Computed values

compound	symmetry	functional	net magnetization [μB/atom]
Si8B2As4O25	R3	r2SCAN+rVV10	0.00